{"formula": "BeOs4ReW2B2", "sg": "P2/m", "xc": "DFT-r2SCAN", "formation energy [eV atom⁻¹]": -0.18}
{"formula": "ice XI (water)", "xc": "rev-vdW-DF2", "formation energy [eV atom⁻¹]": -1.04, "measured": "H2O (ice, P63/mmc): formation enthalpy = -70.4 kcal/mol (273 K, at 0 C, from gaseous H2 and O2)"}
{"formula": "HfBa2S4", "sg": "I4/mmm", "xc": "DFT-HSE06", "formation energy [eV atom⁻¹]": -2.14}
{"formula": "NaSrAlH6", "sg": "P3m1", "xc": "DFT-r2SCAN", "formation energy [eV atom⁻¹]": -0.39}
{"formula": "AcI3 (actinium iodide)", "sg": "P6_3/m", "xc": "r2SCAN+rVV10", "formation energy [eV atom⁻¹]": -1.84}
{"formula": "Ga8Cu3V2", "sg": "I-43d", "xc": "DFT-r2SCAN", "formation energy [eV atom⁻¹]": -0.22}
{"formula": "Ag2LiCs3Te3", "sg": "Amm2", "xc": "r2SCAN+rVV10", "formation energy [eV atom⁻¹]": -0.92}
{"formula": "Cd2SrGe2", "sg": "I4/mmm", "xc": "r2SCAN+rVV10", "formation energy [eV atom⁻¹]": -0.37}